crystal  symmetry  case  method  result
rhombohedral potassium niobate  -  biaxially strained by +2.4% in the (112̄0) plane  MS0  ΔE vs. the undeformed cell 9.024 meV/atom; mean in-plane stress (negative in compression) 4.628 GPa
CsInI₂  No. 166  -  DFT (PBEsol)  average electron effective mass 0.42 m0
CdZnAl₄O₈  No. 216  -  PET-OMAD-S (machine-learned potential)  isotropic shear modulus μ (Hill approximation) 82.26 GPa; VRH-averaged elastic modulus E 215.8 GPa; elastic modulus C11 259.9 GPa; elastic modulus C12 156.4 GPa; elastic modulus C44 112.2 GPa; Poisson's ratio νH in the Hill approximation 0.312
scandium(III) sulfide  No. 148  under 0.5 GPa pressure  DFT (PBEsol)  lowest q = 0 optical phonon frequency ν_opt (minus sign if imaginary) 123.9 cm⁻¹; average electronic part of the relative permittivity 8.302; n∞ (orientational average) 2.881; optical birefringence (extraordinary minus ordinary) -0.129
In₃Al₂P₄As  No. 160  constrained to the Ga₃Al₂P₄As lattice  sX-LDA  theoretical band gap 1.22 eV
MgPd₂Ga  No. 225  -  r2SCAN-L  atomic volume 15.1 Å³ per atom
BaCaSi₄  No. 119  -  PET-OMat-S (machine-learned potential)  atomic volume 23.4 Å³ per atom
BiSbAlS₄Br  No. 8  -  HSE06+D3(BJ)  theoretical min. direct gap 2.196 eV